Computed values

HSE06 run on Li7Ti5O12 in P1 finished: theoretical energy band gap = 1.29 eV
r2SCAN run on YbGa2H2 in P-3m1 finished: average interband dielectric loss factor ε″ over the 800–2500 nm band = 16
r2SCAN+rVV10 run on C13H13NOS in P21 finished: effective mass of electrons = 14.00 mₑ
r2SCAN run on Ni4Pt3 in I4/mmm finished: average interband dielectric loss factor ε″ over the 800–2500 nm band = 50
r2SCAN+rVV10 run on K2NaSb in P63/mmc finished: principal component of the electric field gradient at the potassium site = -0.74 ×10²¹ V/m², electric field gradient asymmetry η at the potassium nucleus = 0.00, K NQCC (absolute value) = 1.07 MHz, highest zero-field quadrupole resonance frequency of the K nuclei = 0.537 MHz, principal component of the electric field gradient at the sodium site = 1.78 ×10²¹ V/m², electric field gradient asymmetry η at the sodium nucleus = 0.00
r2SCAN run on AlVO4 in Cmcm finished: principal component of the electric field gradient at the aluminum site = 0.72 ×10²¹ V/m², electric field gradient asymmetry η at the aluminum nucleus = 0.55, Al NQCC (absolute value) = 2.56 MHz, highest zero-field quadrupole resonance frequency of the Al nuclei = 0.730 MHz, principal component of the electric field gradient at the vanadium site = 2.29 ×10²¹ V/m², electric field gradient asymmetry η at the vanadium nucleus = 0.07
r2SCAN+U run on Ba2NpMoO6 in I4/m finished: Ba 5p orbital occupancy per atom = 5.9, occupied Ba 5p band center relative to the valence band maximum = -12.48 eV, Np 6d orbital occupancy per atom = 1.6, occupied Np 6d band center relative to the valence band maximum = -4.45 eV, Np 5f orbital occupancy per atom = 3.6, occupied Np 5f band center relative to the valence band maximum = -2.16 eV
r2SCAN run on La2HTe2F in P-6m2 finished: in-plane (ab) hole effective mass = 0.87 mₑ, hole mass parallel to the c-axis = 2.4 mₑ